Calculated properties

We ran r2SCAN on HSE06 geometries on Sn replacing Hf in monoclinic hafnium(IV) oxide (charge -1, spin 1/2, about C1 symmetry, nucleus: O with 3 Hf at 2.12 to 2.19 Å and 1 Sn at 2.31 Å, 2.31 Å from the atom with the most spin) (remark: this charge is never the stable one; in a test radical the isotropic part was over 25% off the all-electron value) and found that its a_iso(¹⁷O) is -104 MHz and its ¹⁷O anisotropic HFCC A_aniso (A∥ = A_iso + 2A_aniso) is -11.7 MHz.

When Cu replacing Si in quartz (silicon(IV) oxide) (P3₂21, trigonal) (charge +1, spin 2, about C2 symmetry, nucleus: O with 2 Si at 1.59 to 1.63 Å, 4.29 Å from the atom with the most spin, mean of 2 alike) is calculated with HSE06 hybrid DFT (remark: a lower, rearranged state exists), the a_iso(¹⁷O) is -0.75 MHz, the ¹⁷O anisotropic HFCC A_aniso (A∥ = A_iso + 2A_aniso) is -2.52 MHz, the quadrupolar coupling constant χ of oxygen-17 is -5.16 MHz, the ηQ is 0.32, the Voronoi spin population of the atom is 0.052 electrons and the site-projected net spin of s character (PAW sphere) is 0.001 electrons.

When Si on Al's site in alpha-Al2O3 (R-3c) (charge 0, spin 1/2, about C3 symmetry, nucleus: O with 4 Al at 1.86 to 1.98 Å, 4.15 Å from the atom with the most spin, mean of 3 alike) is calculated with PBEsol on HSE06 geometries (remark: this charge is never the stable one), the a_iso(¹⁷O) is -11.1 MHz, the ¹⁷O anisotropic HFCC A_aniso (A∥ = A_iso + 2A_aniso) is -0.48 MHz, the quadrupolar coupling constant χ of oxygen-17 is 2.20 MHz and the Voronoi spin population of the atom is 0.004 electrons.

We ran DD-PBE0 on HSE06 geometries on vanadium replacing Ga in indium gallium zinc oxide (P2/m, monoclinic) (Ga and Zn ordered in rows, charge +1, spin 1/2, about Cs symmetry, nucleus: O with 1 V at 1.86 Å, 1 Ga at 1.93 Å and 1 Zn at 2.04 Å, 1.86 Å from the atom with the most spin, mean of 2 alike) and found that its a_iso(¹⁷O) is 1.40 MHz, its ¹⁷O anisotropic HFCC A_aniso (A∥ = A_iso + 2A_aniso) is -5.90 MHz, its quadrupolar coupling constant χ of oxygen-17 is 5.18 MHz and its Voronoi spin population of the atom is 0.020 electrons.

When a missing Hf atom in hafnon (hafnium(IV) silicate) (charge -3, spin 1/2, about Cs symmetry, nucleus: O with 1 Si at 1.63 Å and 2 Hf at 2.11 to 2.31 Å, 2.84 Å from the atom with the most spin, mean of 2 alike) is calculated with DD-PBE0 on HSE06 geometries (remark: this charge is never the stable one), the a_iso(¹⁷O) is -4.11 MHz, the ¹⁷O anisotropic HFCC A_aniso (A∥ = A_iso + 2A_aniso) is -3.57 MHz, the quadrupolar coupling constant χ of oxygen-17 is 3.05 MHz and the Voronoi spin population of the atom is 0.018 electrons.

We ran PBEsol on HSE06 geometries on a defect pair of Mg replacing In and a missing In atom in c-diindium trioxide (charge -1, spin 1/2, on the In site with 6 O at a mean 2.18 Å and the In site with 6 O at a mean 2.19 Å, about C1 symmetry, nucleus: O with 4 In at 2.16 to 2.26 Å, 3.61 Å from the atom with the most spin) and found that its a_iso(¹⁷O) is -5.38 MHz, its ¹⁷O anisotropic HFCC A_aniso (A∥ = A_iso + 2A_aniso) is -4.07 MHz, its quadrupolar coupling constant χ of oxygen-17 is -1.31 MHz and its Voronoi spin population of the atom is 0.024 electrons.

When a missing Ti atom in rutile titanium(IV) oxide (P4₂/mnm, tetragonal) (charge -3, spin 1/2, about C1 symmetry, nucleus: O with 3 Ti at 1.94 to 2.00 Å, 2.45 Å from the atom with the most spin) is calculated with r2SCAN on HSE06 geometries (remark: this charge is never the stable one; in a test radical the isotropic part was over 25% off the all-electron value), the a_iso(¹⁷O) is -29.0 MHz and the ¹⁷O anisotropic HFCC A_aniso (A∥ = A_iso + 2A_aniso) is -21.9 MHz.

We ran HSE06 hybrid DFT on interstitial N in ordered Hf₀.₅Zr₀.₅O₂ (Pc, monoclinic) (polar orthorhombic phase, Hf and Zr in alternate (001) planes, charge +2, spin 1/2, about C1 symmetry, nucleus: O with 1 N at 1.37 Å, 2 Hf at 2.25 to 2.27 Å and 1 Zr at 2.54 Å, 1.37 Å from the atom with the most spin) and found that its a_iso(¹⁷O) is -18.3 MHz, its ¹⁷O anisotropic HFCC A_aniso (A∥ = A_iso + 2A_aniso) is -20.2 MHz, its quadrupolar coupling constant χ of oxygen-17 is -12.5 MHz, its ηQ is 0.28, its Voronoi spin population of the atom is 0.104 electrons and its site-projected net spin of s character (PAW sphere) is 0.002 electrons.

When a defect pair of a missing O atom and a missing O atom in hexagonal germanium(IV) oxide (charge +1, spin 1/2, about C1 symmetry, nucleus: O with 2 Ge at 1.73 to 1.78 Å, 1.78 Å from the atom with the most spin, the lower in isotropic coupling's size of 2 such) is calculated with PBEsol on HSE06 geometries (remark: this charge is never the stable one), the a_iso(¹⁷O) is 0.94 MHz, the ¹⁷O anisotropic HFCC A_aniso (A∥ = A_iso + 2A_aniso) is -15.3 MHz, the quadrupolar coupling constant χ of oxygen-17 is -6.91 MHz and the Voronoi spin population of the atom is 0.090 electrons.

We ran HSE06 hybrid DFT on C on La's site in hexagonal La2O3 (P-3m1) (charge +3, spin 1, about C1 symmetry, nucleus: O with 1 C at 1.28 Å and 3 La at 2.67 to 3.18 Å, 3.13 Å from the atom with the most spin) (remark: a lower, rearranged state exists; not fully relaxed) and found that its a_iso(¹⁷O) is -7.91 MHz, its ¹⁷O anisotropic HFCC A_aniso (A∥ = A_iso + 2A_aniso) is -3.39 MHz, its Voronoi spin population of the atom is 0.047 electrons, its site-projected net spin of s character (PAW sphere) is 0.002 electrons and its local p-channel spin population (PAW-sphere projection) is 0.043 electrons.